hydrogenated amorphous carbon with 36 atomic percent hydrogen (simulated as C₉₆H₅₄), reaction C-C + HBr → C-Br + H-C of one molecule with one C-C bond, at one 1.58 Å bond picked for a low transition state, with the attacked C bonded to 4 C, and the leaving C to 1 H and 2 C at angles of 110° and 125° to the bond by r2SCAN+rVV10 (remark: barely checked against measurements; the glass is a bond-switching model; probably about 0.2 eV too low, to judge by coupled cluster on molecules; a higher saddle may lie on the way) → energy of the transition state with respect to the separated reactants (free molecule and glass) 0.28 eV
GaN(0001), with OH on three in four of the top Ga atoms and H2O on the rest, etch step *Ga + *OH + HF(g) + H2O(g) → *Ga-F + H2O(g) + H2O(g) (HF turning OH into H2O, with H2O as the proton's relay), 1.05 nm² cell by RPBE//r2SCAN+rVV10 (remark: not checked against measurements; a barrierless path may exist; a lower path may exist; the polar slab has an unscreened field; the surface is metastable, as it has a lower form) → ETS relative to the separated reactants 0.21 eV
amorphous Si₂N₂O with NH₂, OH and NH surface densities of 1.7, 3.4 and 3.4 nm⁻², respectively, etch step (*N)(*O)2Si(NH2) + HCl(g) → (*N)(*O)2SiCl + NH3(g) (HCl replacing NH2), site: Si, initial bonds: O 1.63 Å, O 1.64 Å, N 1.71 Å, N 1.72 Å, bond broken: 1.71 Å, cell area: 1.18 nm² by HSE06-D3(BJ)//r2SCAN+rVV10 (remark: r2SCAN+rVV10 missed its lab check on barriers; a higher saddle may lie on the way; its edge-sharing tetrahedra may be unusually reactive; one patch of a glass that a learned potential made; one site of one small amorphous model; the saddle covers only a later part of the step; the surface is metastable, as it has a lower form) → ETS (relative to separated reactants) -0.11 eV
LaAlO₃ in non-crystalline form, reaction La-O + H2 → La-H + H-O of one molecule with one La-O bond, lowest value found among bonds of this type by PBE0-D3(BJ) on r2SCAN+rVV10 geometries (remark: barely checked against measurements; a learned potential made the glass; probably about 0.2 eV too low, to judge by coupled cluster on molecules; the search is unsure in glasses with a metal; the attacked bond doesn't fully break) → energy of the transition state with respect to the separated reactants (free molecule and glass) 0.22 eV
a-SiO_x with x = 1.5 (simulation cell: Si₄₄O₆₆), reaction Si-O + NH3 → Si-NH2 + H-O of one molecule with one Si-O bond, for one representative 1.63 Å Si–O bond, attacked Si coordinated by 4 O, leaving O by 2 Si, Si–O–Si angle 156° by r2SCAN+rVV10 (remark: barely checked against measurements; the glass is a bond-switching model; probably about 0.2 eV too low, to judge by coupled cluster on molecules) → energy of the transition state with respect to the separated reactants (free molecule and glass) 1.67 eV, barrier to reaction from the molecule's energetically most favourable state beside the bond 2.07 eV
bare Cu2O(111), reaction InMe3 → InMe2* + Me* (dissociative adsorption), 1.24 nm² supercell by r2SCAN+rVV10 (remark: this method missed its lab check on barriers; a lower path may exist; the reference surface relaxed to a lower form; the surface rearranged as it relaxed) → energy of the transition state with respect to the infinitely separated reactants -1.65 eV, Ea (reverse) 0.30 eV
Al₂SiO₅ in non-crystalline form, reaction Al-O + HCl → Al-Cl + H-O of one molecule with one Al-O bond, one typical site: 1.75 Å bond, attacked Al with 4 O neighbors, leaving O with 1 Si and 2 Al neighbors, angles to the bond 116° and 150° by rev-vdW-DF2 on r2SCAN+rVV10 geometries (remark: barely checked against measurements; a learned potential made the glass; probably about 0.2 eV too low, to judge by coupled cluster on molecules; the search is unsure in glasses with a metal; the attacked bond doesn't fully break; a higher saddle may lie on the way) → energy of the transition state with respect to the separated reactants (free molecule and glass) 4.01 eV, barrier to reaction from the molecule's energetically most favourable state beside the bond 0.49 eV
amorphous Si3N4 with 4.3 F and 4.3 NH per nm², etch step (*N)2SiF2 + Cl(g) → (*N)SiClF2 + *N• (Cl• breaking the Si-N back bond, from the Si side; once the site has reacted with 1 HF), initial bond lengths at one Si site: Si–F 1.58 and 1.58 Å, Si–N 1.73 and 1.74 Å, cell area 1.16 nm² by rev-vdW-DF2//r2SCAN+rVV10 (remark: r2SCAN+rVV10 missed its lab check on barriers; a barrierless path may exist; a higher saddle may lie on the way; a lower path may exist; any barrier to the etchant's arrival is left out; its edge-sharing tetrahedra may be unusually reactive; one patch of a glass that a learned potential made; one site of one small amorphous model; semilocal DFT tends to lower or remove radicals' barriers; the saddle covers only a later part of the step; the surface is metastable, as it has a lower form; without the halogen atom's spin-orbit coupling) → ETS relative to the separated reactants -0.11 eV
Al₃O₃N in non-crystalline form, reaction Al-O + HBr → Al-Br + H-O of one molecule with one Al-O bond, one representative bond, length 1.76 Å, reacting Al center with 2 O and 2 N neighbors, departing O with 3 Al at 93° and 137° relative to the bond by r2SCAN+rVV10 (remark: barely checked against measurements; a learned potential made the glass; other bonds change too; probably about 0.2 eV too low, to judge by coupled cluster on molecules; the search is unsure in glasses with a metal; the attacked bond doesn't fully break) → energy of the transition state with respect to the separated reactants (free molecule and glass) 4.70 eV, barrier to reaction from the molecule's energetically most favourable state beside the bond 0.19 eV
hydrogenated a-SiC containing 42 atom % H (Si₄₀C₄₄H₆₀ supercell), reaction Si-H + H2S → Si-SH + H2 of one molecule with one Si-H bond, single representative site, d(Si–H) = 1.51 Å, attacked Si coordination: 1 H + 3 C, leaving H coordination: 1 Si by rev-vdW-DF2 on r2SCAN+rVV10 geometries (remark: barely checked against measurements; the glass is a bond-switching model; probably about 0.2 eV too low, to judge by coupled cluster on molecules) → energy of the transition state with respect to the separated reactants (free molecule and glass) 2.47 eV, barrier to reaction from the molecule's energetically most favourable state beside the bond 2.31 eV
Ge(100)-(2×1) fully covered by OH–Ge–Ge–H dimers, all oriented the same way within the row, etch step (*Ge)2(*GeH)Ge(OH) + HBr(g) → (*Ge)2GeBr(OH) + *GeH2 (HBr breaking the Ge-Ge dimer bond), at the Ge whose 2.51 Å bond ruptures, initially bound to O at 1.80 Å and to Ge at 2.44, 2.45 and 2.51 Å, lateral cell area 1.28 nm² by HSE06-D3(BJ)//r2SCAN+rVV10 with a ωB97M-V cluster correction (remark: r2SCAN+rVV10 missed its lab check on barriers; a higher saddle may lie on the way) → ETS (relative to separated reactants) 0.97 eV, Ea (reverse) 1.84 eV
porous methylated silica glass (SiCOH) containing two CH3 groups per three Si (modeled by Si₂₇C₁₈O₄₅H₅₄), reaction Si-CH3 + H2S → Si-SH + CH4 of one molecule with one Si-CH3 bond, lowest value found among bonds of this type by rev-vdW-DF2 on r2SCAN+rVV10 geometries (remark: barely checked against measurements; the glass is a bond-switching model; probably about 0.2 eV too low, to judge by coupled cluster on molecules) → energy of the transition state with respect to the separated reactants (free molecule and glass) 2.06 eV
amorphous silicon nitride with excess silicon and 13 at.% incorporated H (SiN:H, simulated as Si₅₂N₅₆H₁₆), reaction Si-Si + H2 → Si-H + H-Si of one molecule with one Si-Si bond, averaged over 3 representative bonds by r2SCAN on r2SCAN+rVV10 geometries (remark: barely checked against measurements; the glass is a bond-switching model; probably about 0.2 eV too low, to judge by coupled cluster on molecules; at some sites a higher saddle may lie on the way) → energy of the transition state with respect to the separated reactants (free molecule and glass) 2.52 eV, barrier to reaction from the molecule's energetically most favourable state beside the bond 1.91 eV
Nb₂O₅ in non-crystalline form, reaction Nb-O + H2 → Nb-H + H-O of one molecule with one Nb-O bond, for one representative 2 Å Nb–O bond, attacked Nb coordinated by 6 O, leaving O by 2 Nb, Nb–O–Nb angle 163° by r2SCAN+rVV10 (remark: barely checked against measurements; a learned potential made the glass; probably about 0.2 eV too low, to judge by coupled cluster on molecules; the search is unsure in glasses with a metal; reducing the cations instead may be far more favourable; the attacked bond doesn't fully break; a higher saddle may lie on the way) → energy of the transition state with respect to the separated reactants (free molecule and glass) 1.72 eV, barrier to reaction from the molecule's energetically most favourable state beside the bond 1.29 eV
Si(100)-(2×1):F with one F on each dimer atom, etch step (*Si)SiF3 + Br(g) → *Si• + SiBrF3(g) (Br• breaking the last Si-Si back bond; once the site has reacted with 2 F2), 1.18 nm² surface cell by HSE06-D3(BJ)//r2SCAN+rVV10 (remark: this method missed its lab check on barriers; a barrierless path may exist; its electronic state is in doubt; semilocal DFT tends to lower or remove radicals' barriers; without the halogen atom's spin-orbit coupling) → ETS relative to the separated reactants 0.40 eV
a-SiO_x with x = 1.75 (simulation cell: Si₄₀O₇₀), reaction Si-Si + NH3 → Si-NH2 + H-Si of one molecule with one Si-Si bond, scission of a representative 2.35 Å Si–Si bond, attacked end attached to 3 O and 1 Si, leaving end to 3 O and 1 Si at 102°, 103° and 132° relative to the scissile bond by r2SCAN+rVV10 (remark: barely checked against measurements; the glass is a bond-switching model; other bonds change too; probably about 0.2 eV too low, to judge by coupled cluster on molecules) → energy of the transition state with respect to the separated reactants (free molecule and glass) 2.36 eV, barrier to reaction from the molecule's energetically most favourable state beside the bond 2.94 eV